DFT results

## In$_2$Hf$_6$S (Fm$\bar{3}$m, No. 225), (111) slab, film 5.3 angstroms in thickness
r²SCAN results
average nearest-neighbor distance ⟨d$_{NN}$⟩: 2.585 angstrom
distance between the top and bottom atomic planes of the slab: 2.715 angstrom
minimum distance between any two atoms: 2.409 angstrom

## AlTi$_2$HfN (Cmcm, No. 63), (110) slab, film 6.0 angstroms in thickness
r²SCAN results
average nearest-neighbor distance ⟨d$_{NN}$⟩: 2.175 angstrom
distance between the top and bottom atomic planes of the slab: 4.678 angstrom
minimum distance between any two atoms: 1.922 angstrom

## InRh$_2$Fe (Fm$\bar{3}$m, No. 225), (110) slab, film 8.7 angstroms in thickness
r²SCAN results
average nearest-neighbor distance ⟨d$_{NN}$⟩: 2.590 angstrom
distance between the top and bottom atomic planes of the slab: 7.227 angstrom
minimum distance between any two atoms: 2.546 angstrom

## Ir$_2$Mo (Pnma, No. 62), (100) slab, film 9.5 angstroms in thickness
r²SCAN results
average nearest-neighbor distance ⟨d$_{NN}$⟩: 2.654 angstrom
distance between the top and bottom atomic planes of the slab: 7.778 angstrom
minimum distance between any two atoms: 2.614 angstrom

## NiHfSi$_2$ (P4/nmm, No. 129), (100) slab, film 3.7 angstroms in thickness
r²SCAN results
average nearest-neighbor distance ⟨d$_{NN}$⟩: 2.304 angstrom
distance between the top and bottom atomic planes of the slab: 2.721 angstrom
minimum distance between any two atoms: 2.171 angstrom

## VAgRb$_2$Se$_4$ (Fddd, No. 70), (100) slab, film 4.4 angstroms in thickness
r²SCAN results
average nearest-neighbor distance ⟨d$_{NN}$⟩: 2.663 angstrom
distance between the top and bottom atomic planes of the slab: 4.553 angstrom
minimum distance between any two atoms: 2.291 angstrom

## Ni$_2$Pt$_4$Co$_3$, (100)-oriented slab, thickness: approx. 8 Å, indexing: ordered cell, substitution: Al for outermost Pt
GGA-PBEsol results
average nearest-neighbor distance ⟨d$_{NN}$⟩: 2.455 angstrom
z$_{max}$ − z$_{min}$ of the atomic positions: 6.244 angstrom
distance from a substituent to the closest unsubstituted atom of the slab: 2.441 angstrom

## CoMo$_2$B$_2$, (100)-oriented slab, ca. 11 Å thick, outermost cobalt exchanged for iron
GGA-PBEsol results
average nearest-neighbor distance ⟨d$_{NN}$⟩: 2.060 angstrom
z$_{max}$ − z$_{min}$ of the atomic positions: 9.653 angstrom
distance from a substituent to the closest unsubstituted atom of the slab: 2.124 angstrom